ordered Sc0.5In0.25Al0.25N [P2/m, #10], V_In (q = 0), relative to the pure elements, supercell of 32 atoms
functional: DFT-r2SCAN
E_f: 5.10 eV

NbTaO5 [P21/m, #11]
functional: DFT-PBEsol
ΔH_f: -2.83 eV atom⁻¹

cupric selenide [P4/nmm, #129], isolated sheet, 3 monolayers
functional: r²SCAN+rVV10
mean density of states in a window of roughly ±0.2 eV centred on E_F: 0.707 states/eV per atom

Cu3Ni (11-20) surface [R-3m, #166], thickness t = 5.0 Å
functional: MEAM (force field)
surface energy σ: 1.51 J/m^2

ordered Sc0.5In0.5N (010) surface [C2/m, #12], thickness t = 4.9 Å
functional: DFT-PBE
mean nearest-neighbour distance: 2.199 Å
height difference between the highest and lowest nuclei in the film: 3.404 Å
shortest interatomic distance: 2.048 Å

Ir, (001) film, about 10 Å thick, with Pt for the outermost Ir
functional: DFT-PBEsol
theoretical energy band gap: 0.00 eV

KCsS (110) surface [F-43m, #216], thickness t = 8.2 Å
functional: HSE06@PBE
ionization potential (IP): 3.96 eV

ordered NiGe0.5Si0.5 (100) surface [P21, #4], thickness t = 9.3 Å
functional: DFT-PBE
mean density of states in a window of roughly ±0.2 eV centred on E_F: 0.413 states/eV per atom

bismuth antimonide [P21/m, #11]
functional: DFT-PBE
unit cell dimension a: 4.764 Å
b-axis lattice constant: 4.487 Å
cell parameter along the c axis: 6.538 Å
calculated density: 7.891 g/cm3
mean nearest-neighbour distance: 2.991 Å
β (conventional cell): 95.10 deg
experiment: BiSb (R-3m): density 8.392 g/cm³ (284.15 K, specific gravity of Bi-Sb alloy)

Na2GeS3 [Cmc21]
functional: DFT-PBE
electron effective mass: 0.47 m_0

diamond-cubic Ge [Fd-3m], (001) surface, 10.1 Å film, hydrogen-capped
functional: DFT (LDA)
remark: doubtful: it includes the strain energy of another functional's geometry
surface energy γ relative to the bulk crystal and gas-phase H2: 0.370 J/m^2

indium gallium zinc oxide [R3m, #160], F_O (next to 1 Ga and 3 Zn), site fraction 1/16
functional: DFT-PBEsol
remark: doubtful: it includes the strain energy of another functional's geometry
energy of substitution: -0.01 eV

BC8 elemental silicon, B_Si, site fraction 1/32
functional: DFT-PBE
theoretical HOMO-LUMO gap: 0.000 eV

NbTiO4 (100) surface [I-4m2, #119], thickness t = 7.8 Å
functional: HSEsol
theoretical energy band gap: 0.00 eV

Al2PAs [P3m1], Zn substituting for Al (site 3 of 6), 1 in 24
functional: DFT-PBE
remark: doubtful: the moment doesn't fit the electron count, so bands are partly filled on this k-mesh
theoretical largest spacing between adjacent energy levels near the Fermi level: 1.358 eV
theoretical HOMO-LUMO gap: 0.000 eV

TiAg2BaSe4 (001) surface [I222, #23], thickness t = 12.6 Å
functional: PET-MAD-S 1.6 (machine-learned potential)
surface energy σ: 0.29 J/m^2